crystal, space group, case, functional, remark, result, experimental value
ScAgGa, P31m, "neutral Ga monovacancy, 27-atom cell", r2SCAN, -, density of electronic states g(E) within roughly 0.4 eV on either side of the Fermi level 0.530 states/eV per atom, -
Sc₃ZnAl₃Si₂, P6̄2m, "Au substituting for Zn, 16.7% Au", r2SCAN, -, a-axis lattice constant 6.722 Å; c-axis length 3.956 Å; average bond length at the dopant site (9 nearest neighbors) 2.672 Å; ΔV/V (per-atom volumes) 0.433 %, -
IrPtGe₂, P2₁/m, "neutral Pt monovacancy, 32-atom cell, from the pure elements", GAM, doubtful: it includes the strain energy of another functional's geometry, formation enthalpy 1.72 eV, -
Sr₄Pd₆Zn₂Al₇Ga, I4̄2m, -, r²SCAN+SOC, doubtful: it includes the strain energy of another functional's geometry, alloy formation enthalpy from the P4̄m2 parent compounds Sr₂Pd₃ZnGa₄ and Sr₂Pd₃ZnAl₄ 6.589 meV atom⁻¹, -
Heusler TiCo₂Al, -, "Ta substituting for Ti, 1 in 8", r2SCAN, -, a-axis lattice constant 5.817 Å; average bond length at the dopant site (8 nearest neighbors) 2.526 Å; ΔV/V (per-atom volumes) 0.940 %, -
Pd₃S, Cmcm, "Sb substituting for Pd (10-fold site), 2.08% Sb", r²SCAN+SOC, "doubtful: the average over energy may be far from the value at the Fermi level itself, and can even change the other way", density of electronic states g(E) within roughly 0.4 eV on either side of the Fermi level 0.503 states/eV per atom, -
HfZr₃N₄, P6̄m2, "neutral Zr monovacancy (site 1 of 2), 32-atom cell", r²SCAN+D3(BJ)-ATM, -, density of electronic states g(E) within roughly 0.4 eV on either side of the Fermi level 0.255 states/eV per atom, -
HgAlGa3Sb4Te, Pm, -, PBEsol, -, ΔEf -0.11 eV per atom, -
Mo₃N₂(101̄1) surface, R3̄m, 7.3 Å film, HSE12s, -, density of electronic states g(E) within roughly 0.2 eV on either side of the Fermi level 0.416 states/eV per atom, -
LaLuO3, P3m1, "(11-20) surface, 5.6 Å film", MACE-MPA-0+D3(BJ) (machine-learned potential), -, surface energy γ 1.45 J/m2, -
BiInF6, R-3, -, PET-MAD-S 1.6 (machine-learned potential), doubtful: it relaxed to a cell whose proportions differ from the given one's by over 8%, C44 27.37 GPa; Poisson's ratio νH in the Hill approximation 0.175; polycrystalline P-wave velocity 2.511 km/s; S-wave velocity of the polycrystalline material 1.576 km/s; ΘD (elastic) 203.8 K, -
Sc4AgAl3, Pmmm, "neutral Ag-on-Al antisite (site 1 of 2), 32-atom cell, from the pure elements", HSE06, doubtful: it includes the strain energy of another functional's geometry, formation enthalpy 0.38 eV, -
Cs2CaI3Cl, Immm, -, r2SCAN, -, ΔEf -2.12 eV per atom, -
dinickel silicide, Fm3̄m, -, r²SCAN+rVV10, doubtful: it includes the strain energy of another functional's geometry, ΔEf -0.38 eV per atom, "Ni2Si (anti-PbCl2 type, low-temperature form, Pnma): formation enthalpy = -132 kJ/mol (298 K)"
Ga4BP5, R3m, "(11-20) surface, 5.6 Å film", r2SCAN, -, surface energy γ 0.80 J/m2, -
CaPt₃Si(100) surface, I4mm, 4.0 Å film, r²SCAN+SOC, doubtful, density of electronic states g(E) within roughly 0.2 eV on either side of the Fermi level 0.217 states/eV per atom, -
InYAl₂N₄, P3m1, "neutral Y antisite on the In site, under +3% of biaxial strain in the (0001) plane (on the ordered crystal's own axes), 32-atom cell", PBEsol, -, mean outward NN displacement Δr around the defect 0.053 Å; maximum change in position of a host atom 0.116 Å, -
MnGa₅, I4/mcm, "In substituting for Ga (9-fold site), 1 in 20", r²SCAN+rVV10, -, density of electronic states g(E) within roughly 0.4 eV on either side of the Fermi level 0.438 states/eV per atom; electron spin polarization in an energy window around EF -45.71 %; total spin magnetic moment of the cell 10.79 μB; maximum spin magnetic moment on a single atom 2.914 μB, -
WMo, Fd3̄m, -, rev-vdW-DF2, doubtful, density of electronic states g(E) within roughly 0.2 eV on either side of the Fermi level 0.546 states/eV per atom; average vF 4.792 10⁵ m/s, -
BaPdSbO6, P312, "(11-20) surface, 7.9 Å film", BLYP, -, density of electronic states g(E) within roughly 0.2 eV on either side of the Fermi level 0.855 states/eV per atom, -
YNi2Zn4, I4/mmm, -, PBEsol, without LO-TO splitting, ω_max(Γ) 262 1/cm, -
MoRuGe, P-6m2, "(11-20) surface, 8.4 Å film", r²SCAN+D3(BJ)+SOC, -, vacuum work function 4.65 eV, -
PdNi3, C2/m, "(010) surface, 7.7 Å film", r2SCAN, -, surface energy γ 2.13 J/m2, -
wurtzite AlAs, P63mc, "(11-20) surface, 14.0 Å film", r2SCAN, -, computed minimum direct band gap 2.107 eV, "bulk AlAs (zinc blende, F-43m): smallest direct gap = 3.03 eV (300 K)"
SbGaTe₃, P2₁/m, "isolated sheet, 1 layer", r2SCAN, -, CBM depth below vacuum 4.49 eV, -
AgCu, R3̄m, "Cd substituting for Cu, 1 in 16", r2SCAN, -, a-axis lattice constant 2.781 Å; c-axis length 13.31 Å; average bond length at the dopant site (12 nearest neighbors) 2.845 Å; ΔV/V (per-atom volumes) 1.800 %, -
Ti₅Se₄, I4/m, -, optB88-vdW, -, density of electronic states g(E) within roughly 0.4 eV on either side of the Fermi level 0.796 states/eV per atom, -
GaAl₃BAs₅(112̄0) surface, R3m, 5.8 Å film, r2SCAN, -, ionization energy 4.90 eV, -
MoRuAl, I4mm, -, r²SCAN+SOC, -, density of electronic states g(E) within roughly 0.2 eV on either side of the Fermi level 0.490 states/eV per atom; average vF 4.559 10⁵ m/s, -
Nb2C, Pbcn, "Mo substituting for Nb, 1 in 16", PBEsol, -, density of electronic states g(E) within roughly 0.4 eV on either side of the Fermi level 0.483 states/eV per atom, -
Ga6AlAs5Sb2, I-4m2, "neutral As vacancy (site 3 of 3), 28-atom cell, from the pure elements", PBEsol, -, formation enthalpy 2.78 eV, -
HfZr₂S₆, P3̄m1, "neutral S monovacancy (next to 3 Hf, 3 S and 1 Zr), 36-atom cell", r2SCAN, -, mean outward NN displacement Δr around the defect -0.178 Å; maximum change in position of a host atom 0.695 Å, -